* MoRu₂Co (11-20) (P-6m2), 5.4 Å film: PBEsol theoretical band gap 0.00 eV